{"formula": "diamond cubic silicon", "sg": "Fd-3m", "case": "(Au_Si + Cr_i) complex, charge -1, spin 2, about Cs symmetry, nucleus: Cr with 9 Si at 2.48 to 2.80 Å and 1 Au at 2.59 Å, part of the defect and with the most spin", "xc": "DD-PBE0 on HSE06 geometries", "remark": "transition-metal guests' couplings missed their lab check; sensitive to the k-mesh; rough, as it's sensitive to the k-mesh; the orbital term is left out, and may be large", "isotropic ⁵³Cr hyperfine coupling a [MHz]": 7.15, "axial ⁵³Cr hyperfine coupling b (A∥ = a + 2b) [MHz]": -1.22}